Computed values

When CoRuAlSi in F-43m is calculated with r2SCAN meta-GGA, the shear modulus of elasticity is 102 GPa and the tensile modulus is 268 GPa.